Calculated properties

the reaction Ru(EtCp)2* → Ru(cyclo[C(CH2CH3)CCHCHCH])(EtCp)* + H* on Ru(10-15) was studied in harmonic transition-state theory on r2SCAN+rVV10//rev-vdW-DF2 (remark: the same calculation in rev-vdW-DF2 missed its lab check on barriers; the barrier may be too low, as DFT didn't follow the whole path), where its 200 °C forward rate constant, log10(k/s⁻¹) equals 6.3, its 300 °C forward rate constant, log10(k/s⁻¹) equals 7.4, its 400 °C forward rate constant, log10(k/s⁻¹) equals 8.2, its log10 of the reverse rate constant in s⁻¹ at 300 °C, per site at unit coverages equals -13.3 and its base-10 logarithm of the reactive sticking coefficient at 300 °C equals 0.0. the elementary step BHBr₂* + * → BBr₂* + H* on Mo(321) was studied in harmonic transition-state theory on r2SCAN+rVV10//rev-vdW-DF2 (remark: the same calculation in rev-vdW-DF2 missed its lab check on barriers), where its 200 °C forward rate constant, log10(k/s⁻¹) equals 8.4, its 300 °C forward rate constant, log10(k/s⁻¹) equals 9.3, its 400 °C forward rate constant, log10(k/s⁻¹) equals 9.9, its log10 of the reverse rate constant in s⁻¹ at 300 °C, per site at unit coverages equals 9.3 and its base-10 logarithm of the reactive sticking coefficient at 300 °C equals 0.0.